crystal, case, functional, remark, "Zn 1s binding energy shift in the initial-state approximation, relative to the Zn mean in the pristine film [eV]", initial-state zinc 1s core-electron binding energy minus that of the same atom without the defect [eV]
amorphous 1:1:4 indium-gallium-zinc oxide, "Zn atom (bonded to 4 O; 3.82 Å from the defect) at an O vacancy (charge 0; the missing O was bonded to 4 Zn; nearest metals Zn at 1.5 Å, Zn at 1.8 Å, Zn at 1.9 Å, Zn at 3.2 Å and Zn at 3.3 Å)", r2SCAN, not checked against measurements; a learned potential made the glass; with the core hole its sign may differ, -0.11, -0.04
a-InGaZnO4 at a low density of 5.53 g/cm³, "Zn atom (bonded to 4 O; 2.43 Å from the defect) at interstitial H (charge +1; as a hydroxyl; nearest metals Zn at 2.4 Å, Ga at 2.5 Å, Ga at 2.5 Å, In at 2.6 Å and In at 3.0 Å)", r2SCAN, "not checked against measurements; a learned potential made the glass; without the cell's charged background, about 0.2 eV higher per unit of positive charge; with the core hole its sign may differ", 0.27, 0.23
amorphous indium-zinc oxide (2:1 In:Zn), "Zn atom (bonded to 5 O; to 4 O without the defect; 2.86 Å from the defect) at interstitial H (charge -1; as a hydroxyl; nearest metals Zn at 2.6 Å, In at 2.7 Å, In at 2.8 Å, Zn at 2.9 Å and In at 3.1 Å)", r2SCAN, "not checked against measurements; a learned potential made the glass; it may ionize in a larger cell; metals trap two of the electrons, and in HSE06 such forms are almost never as stable as charge +1; without the cell's charged background, about 0.2 eV higher per unit of positive charge; with the core hole its sign may differ", 0.06, -0.27
amorphous gallium-zinc oxide (1:2 Ga:Zn), "Zn atom (bonded to 4 O; 3.14 Å from the defect) at an O vacancy holding one H (charge +1; as H on metal; the missing O was bonded to 1 Ga and 3 Zn; nearest metals Ga at 1.8 Å, Zn at 1.9 Å, Zn at 2.4 Å, Zn at 3.0 Å and Zn at 3.2 Å)", r2SCAN, "not checked against measurements; a learned potential made the glass; without the cell's charged background, about 0.2 eV higher per unit of positive charge; with the core hole its sign may differ", -0.35, -0.10
amorphous 4:2:3 indium-gallium-zinc oxide, "Zn atom (bonded to 4 O; to 5 O without the defect; 2.73 Å from the defect) at an O vacancy (charge 0; the missing O was bonded to 1 In, 1 Ga and 1 Zn; nearest metals In at 1.4 Å, Zn at 1.9 Å, Zn at 2.7 Å, Ga at 3.1 Å and In at 3.4 Å)", r2SCAN, not checked against measurements; a learned potential made the glass; with the core hole its sign may differ, 0.03, -0.18
amorphous 5:1:3 indium-gallium-zinc oxide, "Zn atom (bonded to 4 O; 3.60 Å from the defect) at interstitial H (charge +1; as a hydroxyl; nearest metals In at 2.5 Å, In at 2.5 Å, In at 3.0 Å, In at 3.0 Å and In at 3.0 Å)", r2SCAN, "not checked against measurements; a learned potential made the glass; without the cell's charged background, about 0.2 eV higher per unit of positive charge; with the core hole its sign may differ", -0.19, -0.01
amorphous gallium-zinc oxide (1:1 Ga:Zn), "Zn atom (bonded to 3 O; to 4 O without the defect; 2.64 Å from the defect) at an O vacancy (charge 0; the missing O was bonded to 2 Ga and 2 Zn; nearest metals Zn at 1.7 Å, Ga at 1.8 Å, Ga at 1.8 Å, Zn at 2.6 Å and Zn at 3.1 Å)", r2SCAN, not checked against measurements; a learned potential made the glass; with the core hole its sign may differ, 0.99, 0.60
amorphous In-Ga-Zn oxide (In:Ga:Zn = 3:1:2), "Zn atom (bonded to 4 O; 2.48 Å from the defect) at interstitial H (charge -1; as H on metal; nearest metals In at 1.7 Å, Zn at 2.4 Å, Zn at 2.4 Å, Zn at 2.5 Å and In at 2.8 Å)", r2SCAN, "not checked against measurements; a learned potential made the glass; usually not the lowest form at this charge; without the cell's charged background, about 0.2 eV higher per unit of positive charge; with the core hole its sign may differ", 0.10, -0.04
amorphous In-Zn oxide (In:Zn = 1:3), "Zn atom (bonded to 4 O; 3.24 Å from the defect) at interstitial H (charge -1; as H on metal; nearest metals Zn at 1.7 Å, Zn at 1.7 Å, Zn at 2.5 Å, Zn at 2.7 Å and Zn at 2.8 Å)", r2SCAN, "not checked against measurements; a learned potential made the glass; usually not the lowest form at this charge; without the cell's charged background, about 0.2 eV higher per unit of positive charge; with the core hole its sign may differ", -0.69, -0.16
amorphous 2:1:2 indium-gallium-zinc oxide, "Zn atom (bonded to 4 O; 3.15 Å from the defect) at an O vacancy holding two H (charge +2; as one H on metal and a hydroxyl; the missing O was bonded to 2 In, 1 Ga and 1 Zn; nearest metals Zn at 1.9 Å, In at 2.2 Å, Ga at 2.4 Å, In at 2.6 Å and Zn at 3.2 Å)", r2SCAN, "not checked against measurements; a learned potential made the glass; without the cell's charged background, about 0.2 eV higher per unit of positive charge; with the core hole its sign may differ", 0.23, 0.33
amorphous indium-zinc oxide (1:1 In:Zn), "Zn atom (bonded to 4 O; 2.87 Å from the defect) at interstitial H (charge +1; as a hydroxyl; nearest metals Zn at 2.3 Å, Zn at 2.5 Å, In at 2.6 Å, Zn at 2.9 Å and In at 2.9 Å)", r2SCAN, "not checked against measurements; a learned potential made the glass; without the cell's charged background, about 0.2 eV higher per unit of positive charge; with the core hole its sign may differ", -0.29, 0.11
amorphous 1:3:2 indium-gallium-zinc oxide, "Zn atom (bonded to 5 O; 2.73 Å from the defect) at an O vacancy holding one H (charge -1; as H on metal; the missing O was bonded to 1 In and 3 Ga; nearest metals Ga at 1.8 Å, Ga at 2.2 Å, In at 2.2 Å, Ga at 2.4 Å and Ga at 3.0 Å)", r2SCAN, "not checked against measurements; a learned potential made the glass; metals trap two of the electrons, and in HSE06 such forms are almost never as stable as charge +1; includes a lasting rearrangement of the glass; without the cell's charged background, about 0.2 eV higher per unit of positive charge; with the core hole its sign may differ", 0.08, -0.07